First-principles data

a free-standing (010) film of 6 cation layers cut from polar orthorhombic (Pca21) ZrO2, polar axis c, 2×1 cell, bare, doped with 1 Sr for Zr and 1 O vacancy per 54 Å² cell, dopants in the second cation layer by r²SCAN+rVV10 (remark: not checked against measurements) → solution energy with chemical potentials set by B1 SrO and m-ZrO2 0.007 eV per Sr, E_vac offset change vs. undoped film (dopant-side face − far face) -0.81 eV